Simulation summary

Compound; Space group; Method; Remark; Electron band mass [m_0]
YGaCO; R-3m; GGA-PBEsol; -; 0.54
Ba2Ca4GeSi3Sr2; I4mm; r2SCAN+SOC; -; 0.19
AlBiGaIn2P3; Cm; r²SCAN; doubtful: the gap is so narrow that the bands may be inverted; 0.07
MgP2; I4_122; GGA-PBEsol; -; 0.19
AlBiGa2In3P5; Cm; r²SCAN; doubtful: the gap is so narrow that the bands may be inverted; 0.07
BaCl2H; P2/m; r²SCAN; doubtful; 0.66
Hg3Mg5S5Se3; P3m1; GGA-PBEsol; doubtful: the gap is so narrow that the bands may be inverted; 0.08
GaSbO4 (gallium antimonate); C2/m; r²SCAN; -; 0.26